| compound | symmetry | theory | bulk modulus [GPa] | experimental value |
|---|---|---|---|---|
| ferroelectric LiTaO3 | R3c | PET-OMat-S (machine-learned potential) | 123 | bulk modulus = 124.6 GPa (single crystal, 298 K, constant E, Reuss value from measured single-crystal elastic constants) |
| SnSiGe₄N₈ | Pm, No. 6 | DFT (PBEsol) | 139 | - |
| In₄P₃N | P4̄3m, No. 215 | DFT (PBE) | 69 | - |
| Ti₂CuAl₃ | Cm, No. 8 | SevenNet-0 (machine-learned potential) | 110 | - |
| lonsdaleite (C) | P6₃/mmc, No. 194 | Tersoff (force field) | 446 | C (diamond, Fd-3m): bulk modulus = 433 GPa |
| InAl₃O₆ | Cm, No. 8 | MACE-MPA-0 (machine-learned potential) | 161 | - |
| Al4As3Sb | Pmm2 | DFT (PBEsol) | 67 | - |
| NaMgVO4 | Cmcm | CHGNet 0.3.0 (machine-learned potential) | 83 | - |